Q: What does DD-RSH-CAM give for nickel on the titanium site (NiTi) in rutile (TiO2) (remark: this charge state isn't settled)?
A: The nearest-neighbour Ni–O distance, charge state +2 is 1.89 angstrom, the distance of the Ni atom from the lattice site, charge +2 is 0.32 angstrom, the nearest-neighbour Ni–O distance, charge state +1 is 1.90 angstrom and the distance of the Ni atom from the lattice site, charge +1 is 0.30 angstrom.

Q: What does HSE06 hybrid DFT give for nickel on the zinc site (NiZn) in MgZnO2 [Pmc21] (an ordered alloy)?
A: The nearest-neighbour Ni–O distance, charge state +1 is 1.85 angstrom, the distance of the Ni atom from the lattice site, charge +1 is 0.01 angstrom, the nearest-neighbour Ni–O distance, charge state 0 is 1.98 angstrom and the distance of the Ni atom from the lattice site, charge 0 is 0.05 angstrom.

Q: What does HSE06 hybrid DFT give for nickel on the lithium site (NiLi) in ferroelectric LiTaO3?
A: The nearest-neighbour Ni–O distance, charge state 0 is 2.07 angstrom, the distance of the Ni atom from the lattice site, charge 0 is 0.13 angstrom, the nearest-neighbour Ni–O distance, charge state -1 is 1.84 angstrom and the distance of the Ni atom from the lattice site, charge -1 is 0.85 angstrom.